Computed values

r2SCAN gives hexagonal Ti2Ni3Si in P63/mmc, hexagonal a ρ of 6.71 g cm⁻³, a decomposition energy ΔEd (compound minus competing phases) of 19 meV atom⁻¹, a cohesion energy of 5.30 eV/atom and an electronic density of states at the Fermi level N(EF) of 0.86 per eV per atom.
r2SCAN+rVV10 predicts that orthorhombic BiMg3O5 in Pnnm, orthorhombic has a ρ of 5.75 g cm⁻³, a decomposition energy ΔEd (compound minus competing phases) of 60 meV atom⁻¹ and a cohesion energy of 4.82 eV/atom.
r2SCAN predicts that Ni3Pd13Te2 in P321 has a ρ of 11.04 g cm⁻³, a decomposition energy ΔEd (compound minus competing phases) of 55 meV atom⁻¹, a cohesion energy of 4.08 eV/atom and an electronic density of states at the Fermi level N(EF) of 0.69 per eV per atom.
r2SCAN+rVV10 predicts that TeO2 in C2/c has a ρ of 5.77 g cm⁻³ and a cohesion energy of 3.84 eV/atom. In the lab, TeO2 (P41212) shows a cohesive energy of 3.57 eV per atom (heats of formation). In the lab, TeO2 (paratellurite, P41212) shows a density of 5.9 g/cm³ (single crystal, 293 K).
r2SCAN predicts that GeNbO in Amm2 has a ρ of 6.09 g cm⁻³, a decomposition energy ΔEd (compound minus competing phases) of 124 meV atom⁻¹, a cohesion energy of 5.82 eV/atom and an electronic density of states at the Fermi level N(EF) of 0.26 per eV per atom.
r2SCAN+rVV10 predicts that monoclinic CsYSn4S10 in Cm, monoclinic has a ρ of 3.29 g cm⁻³, a decomposition energy ΔEd (compound minus competing phases) of 29 meV atom⁻¹ and a cohesion energy of 4.02 eV/atom.
r2SCAN predicts that orthorhombic MgCrN2 in Pna21, orthorhombic has a ρ of 3.72 g cm⁻³, a cohesion energy of 4.51 eV/atom and an electronic density of states at the Fermi level N(EF) of 0.106 per eV per atom.
r2SCAN+rVV10 predicts that Y3BiO6 in P-1 has a ρ of 6.17 g cm⁻³, a decomposition energy ΔEd (compound minus competing phases) of 84 meV atom⁻¹ and a cohesion energy of 6.47 eV/atom.
r2SCAN gives cubic TaMnCo2 in Fm-3m, cubic a ρ of 11.17 g cm⁻³, a decomposition energy ΔEd (compound minus competing phases) of -88 meV atom⁻¹, a cohesion energy of 5.42 eV/atom and an electronic density of states at the Fermi level N(EF) of 0.49 per eV per atom.
r2SCAN+rVV10 gives rhombohedral Ni4AlPSe4 in R-3m, rhombohedral a ρ of 6.17 g cm⁻³, a decomposition energy ΔEd (compound minus competing phases) of 131 meV atom⁻¹ and a cohesion energy of 4.22 eV/atom.
r2SCAN predicts that cubic Pr2IrPt3 in P4332, cubic has a ρ of 15.10 g cm⁻³, a decomposition energy ΔEd (compound minus competing phases) of 6 meV atom⁻¹ and an electronic density of states at the Fermi level N(EF) of 0.80 per eV per atom.
r2SCAN gives tetragonal La2AlWN5 in I4mm, tetragonal a ρ of 7.23 g cm⁻³, a decomposition energy ΔEd (compound minus competing phases) of 263 meV atom⁻¹, a cohesion energy of 6.01 eV/atom and an electronic density of states at the Fermi level N(EF) of 0.12 per eV per atom.
r2SCAN predicts that orthorhombic SrY2BeO5 in Pnma, orthorhombic (spin-restricted) has a ρ of 5.33 g cm⁻³ and a cohesion energy of 6.45 eV/atom.
r2SCAN+rVV10 gives rhombohedral Fe2PdS4 in R-3m, rhombohedral a ρ of 5.06 g cm⁻³, a decomposition energy ΔEd (compound minus competing phases) of 206 meV atom⁻¹, a cohesion energy of 4.13 eV/atom and an electronic density of states at the Fermi level N(EF) of 0.36 per eV per atom.
r2SCAN gives orthorhombic SrInSbO5 in P212121, orthorhombic (spin-restricted) a ρ of 6.39 g cm⁻³ and a cohesion energy of 4.76 eV/atom.
r2SCAN gives tetragonal CoNi6Ga in P4/mmm, tetragonal a ρ of 9.19 g cm⁻³, a decomposition energy ΔEd (compound minus competing phases) of 11 meV atom⁻¹, a cohesion energy of 4.57 eV/atom and an electronic density of states at the Fermi level N(EF) of 0.69 per eV per atom.